DFT results

r2SCAN meta-GGA gives copper at the (110) twist boundary (Σ3) of bcc molybdenum (substituted for Mo, areal solute concentration 2.37 atoms/nm²) a shortest Cu-Mo distance of 2.66 Å, a Bader charge of the Cu solute of -0.43 e and an expansion normal to the boundary, relative to the clean one of -0.06 Å.